According to DFT-LDA, RuNiPt6 (I4/mmm) (remark: doubtful: it includes the strain energy of another functional's geometry) has a formation energy of 0.03 eV atom⁻¹. At the DFT (PBEsol) level, YCrFeCoC (Pmmm) (-3% biaxial strain in the (001) plane) shows a largest C–ligand distance in the first coordination shell of 2.017 angstrom and a lattice strain Δd/d_0 of the (001) planes of 1.625 %. According to OFR2, C1 Sb1 Ti2 (P63/mmc, no. 194) has an electronic DOS in a window of about ±0.2 eV centered on the Fermi energy of 0.681 states/eV per atom. At the DFT (PBEsol) level, ordered Cd0.4Mg0.6S0.6Se0.4 (Imm2, no. 44) (under biaxial strain of -0.8% in the (010) plane) shows a theoretical minimum vertical band gap of 1.741 eV. According to Stillinger-Weber (force field), Hg1 Se3 Te3 Zn5 (P3m1, no. 156) has a shear modulus (VRH average) of 25.62 GPa, an E_Hill of 67.98 GPa, a single-crystal elastic constant C11 of 108.7 GPa, a single-crystal elastic constant C12 of 52.80 GPa, a single-crystal elastic constant C13 of 42.52 GPa and a single-crystal elastic constant C33 of 97.86 GPa. According to DFT (PBEsol), NaHgSe (C2/m) has a theoretical energy band gap of 1.19 eV. According to SOGGA11-X, Br2 Pd1 S6 (P-1, no. 2) has a theoretical minimum vertical band gap of 4.024 eV. At the rev-vdW-DF2 level, S2 Se2 W1 Zr1 (P3m1, no. 156) shows a theoretical energy band gap of 0.00 eV. At the hybrid DFT (HSE06) level, ordered Ga0.25Al0.75P0.75Sb0.25 (R3m, no. 160) shows an average electron effective mass of 0.24 m₀. According to HSE06+D3(BJ), Bi2 Cu1 Na1 O2 S2 (P-4m2, no. 115) has a theoretical minimum vertical band gap of 1.879 eV, a m_h* (harmonic average over directions) of 0.758 m₀ and a median energy of optical transitions of 5.730 eV. At the DFT (r2SCAN) level, Ge2 Mn3 Zn1 (P6/mmm, no. 191) shows a theoretical energy band gap of 0.00 eV. At the B1WC level, Ba1 Bi1 La1 O6 Sr1 (Cm, no. 8) (at the lattice parameters of BaSrLaTaO6) shows a theoretical energy band gap of 3.72 eV. According to AM05, Fe2 Sn1 (P63/mmc, no. 194) has an electronic DOS in a window of about ±0.2 eV centered on the Fermi energy of 1.017 states/eV per atom, a spin polarization near the Fermi level of -56.28 % and a largest single-site spin moment (m_max) of 2.485 μB. At the B3PW91 level, CdBH5 (C2/c) (on the lattice of ZnBH5) shows a theoretical energy band gap of 4.01 eV. According to DFT (r2SCAN), Ga1 Hg1 Sb1 Se1 (R3m, no. 160) (at the lattice parameters of HgGaSbTe) has a compression modulus of 30 GPa. According to MACE-MPA-0 (machine-learned potential), Ag1 Cr1 Zr2 (P4/mmm, no. 123) (remark: doubtful: it relaxed to a cell whose proportions differ from the given one's by over 8%) has a mean atomic volume of 18.8 Å3/atom.